First-principles data

compound; symmetry; theory; volume [Å³ per atom]
SiNI; Pca21; r2SCAN+rVV10; 21.1
CaIn4I2Br4; P4/mnc; r2SCAN+rVV10; 33.5
CdWN2; P63/mmc; DFT (r2SCAN); 11.3
SnRuSe; Pmn21; r2SCAN+rVV10; 19.4
Hf5SiBi3; P63/mcm; r2SCAN+rVV10; 21.2
La3GeI5; P21/m; HSE06+D3; 38.0
KMo2ReTe3; P21/m; r2SCAN+rVV10; 26.0
NaPa3O8; C2/m; optB86b-vdW; 13.1
Tl3VO4; P63; DFT (r2SCAN); 21.5
half-Heusler NaMgP; -; r2SCAN+rVV10; 20.9
Rb(AsF3)(BF4); P-1; DFT (r2SCAN); 17.3
Nb2Sb3S5; P-6m2; vdW-DF-cx; 21.4
Mg2Ti3B2O4; R-3m; hybrid DFT (HSE06); 9.3
ScTi2VC4; R-3m; DFT (r2SCAN); 10.3
Ag2SrSiTe4; I222; DFT (r2SCAN); 31.0
LiAlS2; I-42d; DFT (r2SCAN); 19.8